Computed values

Within HSE06, BaCo2Ge in P63/mmc, No. 194 is found to have a magnetization M of 0.99 μB/atom.

FeMoF6 in R-3, No. 148 (cell parameters taken from CuMoF6) was studied in PBEsol, where its magnetization M equals 0.82 μB/atom.

Within PBEsol, FePdB2 in Imma (spins ferromagnetic) is found to have a magnetization M of 0.19 μB/atom.

Sc4Mn4PbSi3 in I4mm, No. 107 (magnetic moments reversed on every other (110) plane) was studied in PBEsol, where its magnetization M equals 0.00 μB/atom.